1. half-Heusler LaPtBi [F-43m]: HSEsol theoretical energy gap 0.0 eV
2. orthorhombic Mn₂PtPd [Pmmm], +3.6% uniaxial strain along [100]: GGA-PBEsol unit cell dimension a 2.855 Å, b 3.569 Å, c-axis lattice parameter 5.552 Å, volumetric mass density 12.07 g/cm³, average nearest-neighbor distance ⟨d_NN⟩ 2.672 Å, min. Pt–1NN distance 2.669 Å
3. monoclinic Ta₃Nb₃C₂N₄ [Cm], at 5 GPa: GGA-PBEsol unit cell dimension a 12.04 Å, b 2.982 Å, c-axis lattice parameter 7.482 Å, volumetric mass density 11.95 g/cm³, average nearest-neighbor distance ⟨d_NN⟩ 2.176 Å, min. Nb–1NN distance 2.161 Å
4. tetragonal Ni₁₂HgAl₃ [P4/mmm]: GGA-PBE theoretical energy gap 0.0 eV
5. monoclinic HfMoO₅ [Pm], -3% biaxial strain in the (001) plane: GGA-PBE cell volume per atom 13 A^3/atom
6. rhombohedral CrNbCSi [R3m]: GGA-PBEsol average DOS within approximately ±0.2 eV of the Fermi level 0.919 states/eV per atom, average electron speed at the Fermi level 2.615 10⁵ m/s, spin polarization P close to the Fermi level -11.11 %, highest spin moment of any atom 0.334 μB
7. tetragonal Sr₂FeSnO₆ [P4/mmm]: DFT-LDA theoretical energy gap 0.0 eV
8. hexagonal WMo₃N₄ [P6₃mc], +1% biaxial strain in the (0001) plane: DFT-LDA average DOS within approximately ±0.4 eV of the Fermi level 0.389 states/eV per atom